compound & space group & system & method & remark & result \\
\hline
hexagonal BN & - & nitrogen-site carbon, net spin 0 μB at charge +1 and 1 μB at charge 0 & HSE06 & such barriers missed their lab check, and real ones can be far lower & classical capture barrier from the configuration-coordinate curves (hole capture at charge 0) 0.03 eV; Marcus capture barrier (hole capture at charge 0) 0.03 eV \\
GaAs & F-43m & Sb on As's site at the As core of the perfect 60° dislocation, Burgers vector 1/2⟨110⟩, line along ⟨110⟩, glide plane (111), core structure: glide set, with a 5/7 ring and a single period, one defect per 16.0 Å of line & r2SCAN & - & distance from Sb to its nearest atom (at the core, charge 0) 2.62 Å; Löwdin charge of Sb (at the core, charge 0) 0.21 e; distance of its best site from the core's centre (charge 0) 3.5 Å; excess Voronoi volume of its best site in the clean core (charge 0) 9.4 % \\
β-Si3N4 & - & silicon-site carbon paired with silicon-site titanium, net spin 1 μB at charge -1 and 0 μB at charge -2, in a metastable form at charge -2 & HISS & it has rearranged away from the named sites; a lower electronic state was found; one vibration describes it poorly; such barriers missed their lab check, and real ones can be far lower & classical capture barrier from the configuration-coordinate curves (electron capture at charge -1) 0.03 eV; Marcus capture barrier (electron capture at charge -1) 0.04 eV; Marcus capture barrier (hole capture at charge -2) 1.32 eV \\
Si–Cl bond-breaking reaction in water between HF and the Si(SiH3)3–Cl cluster model of halogen-etched Si & - & 6 further explicit waters, etchant at 1 mol/L, associative path & r2SCAN-D4/SMD//B3LYP-D4 & this method missed its lab check; the change with temperature is unreliable; rough, as its top isn't a saddle & log10 of the Eyring rate per bond in s⁻¹ (80 °C, 1 mol/L of etchant) 6.2 \\
substitutional Co on Si sites at the Σ11 (113)[1-10] symmetric tilt grain boundary of fluorite-type NiSi2 & - & one solute atom per 0.72 nm² & PBEsol & not checked against measurements & segregation energy from a substitutional site in bulk NiSi2 (negative if bound) (most stable site) -0.16 eV \\
2H-WSe2 & - & selenium-site nitrogen paired with selenium-site phosphorus, 2H polytype, at the measured lattice, charge 0, C1 symmetry, local vibrational mode: the 5th highest of 7 & r2SCAN & - & harmonic wavenumber 348 cm-1 \\
TiRuP & P-62m & - & TASK & not checked against measurements; the lattice has imaginary phonons at 295 K in one or more functionals & Fermi surface area summed over both spins 20.0 Å⁻²; mean Fermi velocity 2.25 ×10⁵ m/s; density of states at the Fermi level 1.01 states/(eV atom) \\
TaC & No. 225 & one excess Au atom, having taken the site of one C, which it pushed off & r2SCAN & - & Bader charge of Au -0.96 e; magnetic moment of Au 0 μB; relaxation volume 26.1 Å³; shortest Au-C distance 2.10 Å; shortest Au-Ta distance 2.51 Å \\
α-quartz SiO2 & P3221 & As on Si's site next to Zr on Si's site, charge 0, spin 1/2, about C1 symmetry, nucleus: O with 1 As at 1.72 Å and 1 Zr at 1.98 Å, 1.72 Å from the atom with the most spin & DD-PBE0 on HSE06 geometries & this charge is never the stable one & isotropic ¹⁷O hyperfine coupling a -5.10 MHz; axial ¹⁷O hyperfine coupling b (A∥ = a + 2b) -5.07 MHz; quadrupole coupling eQVzz/h of ¹⁷O -6.65 MHz; net spin on the atom (in its Voronoi cell) 0.023 electrons \\
alpha-Al2O3 & No. 167 & aluminum-site vanadium, in its lowest form at each charge & HSE06 & the supercell may bias an open shell's anisotropy; not checked against measurements & change in formation energy at a hydrostatic volume change of -1.5% (charge -1, Fermi level at the valence band top) 176 meV; change in formation energy at a hydrostatic volume change of +1.5% (charge -1, Fermi level at the valence band top) -173 meV; change in formation energy at -2% biaxial strain in the (001) plane (charge -1, Fermi level at the valence band top) 319 meV; change in formation energy at +2% biaxial strain in the (001) plane (charge -1, Fermi level at the valence band top) -550 meV; change in formation energy at -1% strain under uniaxial stress along [100] in the most favourable orientation (charge -1, Fermi level at the valence band top) 55 meV; change in formation energy at +1% strain under uniaxial stress along [100] in the most favourable orientation (charge -1, Fermi level at the valence band top) -98 meV \\
amorphous In-Ga-Zn oxide (In:Ga:Zn = 1:4:1) & - & O atom (bonded to 2 In, 1 Ga and 1 Zn at 1.96 to 2.17 Å), defect-free, quenched sample 4 & r2SCAN & such values missed their lab check; a learned potential made the glass & quadrupole coupling C_Q of ¹⁷O -1.29 MHz; field-gradient asymmetry η 0.41 \\
monolayer of TiOCl2 isostructural with NbOI2 & - & in a form with the cell's two metals shifted opposite ways, on its own relaxed lattice & LDA & not checked against measurements & energy relative to the polar form 3.41 meV per 8-atom cell \\
Al(111) (clean surface) & - & surface Al atom (bonded to 7 Al, and to Si of the adsorbate; 0.3 Å above the adsorbate-free surface's top heavy atom) beside the adsorbed product of the step SiHMe3 → SiMe3* + H*, coverage 0.91 per nm² & PBEsol ΔSCF on r2SCAN+rVV10 geometries & its lab check passed, but had no case like this; the product may have lower forms & core-level Al 2p3/2 binding energy (from the Fermi level, calibrated to one measured line) 72.63 eV; core-level Al 2p3/2 binding-energy shift (relative to the substrate's own line) -0.01 eV \\
amorphous GaZnO_x (Ga/Zn = 5/1) & - & O atom (bonded to 2 Ga and 2 Zn; 3.97 Å from the defect) at an O vacancy holding one H (charge +1; as H on metal; the missing O was bonded to 3 Ga; nearest metals Ga at 1.6 Å, Ga at 2.0 Å, Ga at 3.0 Å, Ga at 3.1 Å and Zn at 3.3 Å) & LAK on r2SCAN geometries & such values missed their lab check; a learned potential made the glass; includes a lasting rearrangement of the glass; the sign means little, as η is near 1 & quadrupole coupling C_Q of ¹⁷O 2.58 MHz \\
1T-HfS2 & P-3m1 & Ti on Hf's site & HSE06 & - & distance from the Ti atom to its nearest neighbour, S (charge 0) 2.44 Å; displacement of the Ti atom from the lattice site (charge 0) 0.01 Å; distance from the Ti atom to its nearest neighbour, S (charge -1) 2.49 Å; displacement of the Ti atom from the lattice site (charge -1) 0.00 Å \\
bare monoclinic-phase HfO2 (-111) substrate & - & Si atom (in CH3Cl2Si; bonded to C and 2 Cl, and to O of the surface) of reacted SiMeCl3 (split into CH3Cl2Si (on Hf and O) and Cl (on Hf)), coverage 0.76 per nm² & r2SCAN+rVV10 & other products may be lower & bond length Si-C 1.83 Å; shortest bond length Si-Cl 2.09 Å; longest bond length Si-Cl 2.11 Å; bond length Si-O (to the surface) 1.61 Å; height above the adsorbate-free surface's top heavy atom 1.6 Å \\